formula	case	theory	remark	spectral width of the emission at T = 0 K (e⁻ capture, initial q = +2) [eV]
baddeleyite (zirconium oxide)	zirconium self-interstitial (Zrᵢ), overall spin moment 0 μB when the defect charge is +2, 1 μB when it is +1	HSE	a lower electronic state was found; such values missed their lab check	0.45